First-principles data

Compound, Symmetry, System, Theory, Remark, Result
amorphous InGaZnO_x (In/Ga/Zn molar ratio 2/3/1), -, "O atom (bonded to 2 In and 1 Ga; 3.83 Å from the defect) at an O vacancy with one H 2.1 Å away (charge -1; as H on metal; the missing O was bonded to 1 In and 2 Ga; the metals nearest to the vacant site are Ga at 1.6 Å, Ga at 1.6 Å, In at 2.3 Å, Ga at 3.5 Å and Ga at 3.8 Å)", r2SCAN, "not checked against measurements; a learned potential made the glass; metals trap two of the electrons, and in HSE06 such forms are almost never as stable as charge +1; without the cell's charged background, about 0.2 eV higher per unit of positive charge; with the core hole its sign may differ", initial-state O 1s binding-energy shift (relative to its element's mean in the defect-free film) -0.01 eV; initial-state O 1s binding-energy shift (relative to the same atom without the defect) -0.10 eV
reaction CoCp(CO)2* → CoCp(CO)* + CO* on Si-terminated CoSi2(111) precovered with 6.1 Co per nm², -, cell cross-section 1.49 nm^2, harmonic transition-state theory on r²SCAN+rVV10//rev-vdW-DF2, "the same calculation in rev-vdW-DF2 missed its lab check on clean surfaces' barriers; may include the slab's own magnetism; may be too fast, as any rise to the separated fragments isn't counted", log10 of the reaction probability per collision from the gas (300 °C) 0.0
"decomposition of HCl* to Cl* and H* on the (011) surface of PtSi indexed with b < a < c, Si-terminated and precovered with 7.6 Pt per nm²", -, cell cross-section 1.58 nm^2, harmonic transition-state theory on rev-vdW-DF2, this method missed its lab check on clean surfaces' barriers; the layer has a lower arrangement that the search missed; the saddle has no imaginary mode on a rigid slab, log10 of the reaction probability per collision from the gas (300 °C) -0.2
MoP, P6̄m2, "freestanding (112̄0) thin film (t = 0.65 nm), 4-atomic-layer slab, ordered N adsorption on the top side at a coverage of 5.6 × 10¹⁴ atoms/cm², conduction along [11̄00] at 300 K", PBEsol on rescaled r²SCAN geometries, not checked against measurements; functionals differ widely on its moments, ballistic conductance per width (Fermi level shifted by -0.2 eV) 3.38 G₀/nm; ballistic conductance per width (Fermi level shifted by -0.1 eV) 3.58 G₀/nm; ballistic conductance per width (Fermi level shifted by +0.1 eV) 3.23 G₀/nm; ballistic conductance per width (Fermi level shifted by +0.2 eV) 3.89 G₀/nm